compound & method & nearest-neighbour W–W spacing (minimum) [angstrom] \\
\hline
asymmetric Σ3 (55-4)/(-1-18) grain boundary with a [1-10] tilt axis in bcc W & DFT-r2SCAN & 2.55 \\